| Compound | Space group | Case | Functional | Total magnetization of the cell [Bohr magnetons] | Largest atomic spin magnetic moment [Bohr magnetons] |
|---|---|---|---|---|---|
| lakargiite (CaZrO3) | - | Zr-site K, 1/8 substitution | LDA | 3 | 0.563 |
| B-type Y2O3 | - | O-site Si (site 3 of 5), 1/27 substitution | r2SCAN | 2 | 0.796 |
| CdZn5Te6 | P3m1 | Zn-site Sb (site 4 of 5), 1/15 substitution | r2SCAN+D3(BJ)-ATM | 1 | 0.356 |
| Ba2P7I | P21/m | P-site Se (site 5 of 5), 1/28 substitution | PBEsol | 1 | 0.147 |